First-principles data

[r2SCAN meta-GGA] Ni₃Cu₅ [No. 65]: B_0 = 186 GPa
[r2SCAN meta-GGA] Er5Ir2O12 [C2/m]: shear modulus = 73 GPa, elastic modulus = 193 GPa
[r2SCAN meta-GGA] TiWB₃(170) slab [No. 63]: surface energy σ = 2.79 J/m^2
[r2SCAN meta-GGA] Ti₃SiC₂ MAX phase: ω_p,mid/ω_p,max (principal values) = 1, flat-surface absorptance averaged over the solar spectrum = 46 %, visible light transmittance of a film 10 nm thick = 22 %, plasmonic figure of merit −ε′/ε″ at 633 nm = 0.00, R(633 nm) = 52 %, polarised reflectance contrast ΔR at 633 nm = 1 points
[HSE06 hybrid DFT] ordered Ta₀.₅Nb₀.₅O₂ [No. 12]: calculated min. direct gap = 1.14 eV
[r2SCAN+rVV10] AuCu3-type ThSn3 [Pm-3m], (221) surface: surface energy σ = 0.93 J/m^2
[r2SCAN meta-GGA] Zr₂Ir₂In [No. 127]: √⟨v_F²⟩ = 5.08 10⁵ m/s, Drude plasma frequency for E ∥ a = 4.33 eV, plasma frequency ω_p along b = 4.33 eV, plasma frequency along the c axis = 4.11 eV
[Boltzmann equation in r2SCAN, with W's mass set to 96] ZnWN2 [P63/mmc], temperature: 300, grain: 50, mass of: W, mass: 96.0: off-diagonal share of the phonon thermal conductivity at 300 K from r2SCAN Boltzmann transport with one atomic species assigned a different mass = 1.31 %, four-phonon scattering fraction for heat-carrying modes at 300 K from the Boltzmann transport equation with r2SCAN and an altered atomic mass for one element = 14.9 %, phonon mean free path at 50% cumulative lattice thermal conductivity at 300 K (BTE, r2SCAN, one element's mass changed) = 14.7 nm, lattice thermal conductivity along the a axis at 300 K from the Boltzmann transport equation in r2SCAN with the atomic mass of one element changed = 20.26 W/mK, phonon thermal conductivity along the b axis at T = 300 K from r²SCAN Boltzmann transport calculations with the mass of one atomic species modified = 20.26 W/mK, κ_L along c at 300 K (r2SCAN BTE, mass of one atomic species changed) = 5.66 W/mK
[derived from AMSET without the carriers' screening of phonons (r2SCAN's bands fitted to HSE06's, with spin-orbit coupling), and from the phonons' Boltzmann equation (r2SCAN+rVV10)] tetragonal TlInTe₂: dimensionless figure of merit at 300 K, optimised over hole concentration, using the computed phonon thermal conductivity = 0.1325
[r2SCAN with the gap of G0W0@r2SCAN, with independent particles] GaAl₂P₃ [No. 9], gap: G0W0, wavelength: 532, height: 106: highest principal refractive index n_max (532 nm) = 2.94
[r2SCAN+rVV10] Sr₄SbI₅ [No. 12]: net magnetic moment μ = 0.00 μB/atom
[DFT (PBEsol)] Ba₂PtIn₃ [No. 8]: square-wire resistivity ρ (w = 8 nm, T = 300 K) = 74.5 micro-ohm cm
[HSE06 hybrid DFT] MgP₄ [No. 14]: calculated bandgap energy = 1.19 eV
[r2SCAN meta-GGA] ThOSe [No. 129]: lattice contribution to the thermal conductivity at 300 K, maximized over direction (Boltzmann equation, r2SCAN functional) = 8.67 W/mK
[r2SCAN meta-GGA] rock-salt ScSe [Fm-3m]: ρ(300 K) for 8 nm × 8 nm wire (r2SCAN, SOC-corrected where applicable) = 62.6 micro-ohm cm, Drude relaxation time at 300 K (r2SCAN, with any spin-orbit correction) = 2.4 fs, electrical resistivity due to phonon scattering at 77 K in the Ziman approximation, using r2SCAN with any correction for spin-orbit interaction = 11.58 micro-ohm cm, ω_p (r2SCAN + SOC correction, if any) = 6.01 eV, (1/ρ)(dρ/dT) of the phonon-limited resistivity at 300 K in r2SCAN with any SOC correction = 0.345 % per K, ρ_max/ρ_min over crystal directions = 1.00
[r2SCAN0] Zn₂HfO₄ [No. 91] (remark: without LO-TO splitting): maximum zone-center phonon frequency (no LO-TO splitting) = 713 1/cm
[r2SCAN meta-GGA] Na2Co12Si7 [P-6]: calculated bandgap energy = 0.00 eV
[r2SCAN meta-GGA] CoAl₂ [No. 227]: shear modulus = 85 GPa, elastic modulus = 212 GPa
[r2SCAN+U] MnInTeO₆ [No. 7] (remark: without scattering by spins): κ_L along a at 300 K (BTE, r2SCAN+U) = 6.58 W/mK, lattice contribution to the thermal conductivity along b at 300 K (Peierls–Boltzmann equation, r2SCAN with a Hubbard U correction) = 6.36 W/mK, κ_ph ∥ c (300 K, BTE, r2SCAN with Hubbard U) = 8.81 W/mK, largest eigenvalue of κ_lat (r2SCAN+U, phonon BTE, T = 300 K) = 8.95 W/mK, κ_l,avg (300 K, isotopically pure, BTE, r²SCAN+U) = 7.30 W/mK
[r2SCAN meta-GGA] MoFe₂ Laves phase [No. 194]: ρ_calc = 8.81 g/cm³, formation energy ΔE_cp relative to the most competing phases = 141 meV per atom, E_coh per atom = 4.85 eV per atom, DOS at E_F = 0.70 per eV per atom
[r2SCAN meta-GGA] Nb4CoSi [P4/mcc]: ρ(300 K) for 8 nm × 8 nm wire (r2SCAN, SOC-corrected where applicable) = 91.5 micro-ohm cm, Drude relaxation time at 300 K = 6.29 fs, electrical resistivity due to phonon scattering at 77 K in the Ziman approximation, using r2SCAN with any correction for spin-orbit interaction = 14.37 micro-ohm cm, intraband plasma energy at the r2SCAN level = 2.74 eV, (1/ρ)(dρ/dT) of the phonon-limited resistivity at 300 K in r2SCAN with any SOC correction = 0.370 % per K, ratio of worst-direction to best-direction resistivity in r2SCAN, after any SOC correction = 1.51
[r2SCAN meta-GGA] SrCo₂Ga₃ [No. 191]: average volume per atom = 16.9 Å3/atom
[r2SCAN+rVV10, from the optical spectrum] La₂BiTe [No. 166]: plasma frequency ω_p of the free electrons = 3.77 eV
[r2SCAN meta-GGA] L11 PdPt: formation energy from the elements = -0.04 eV per atom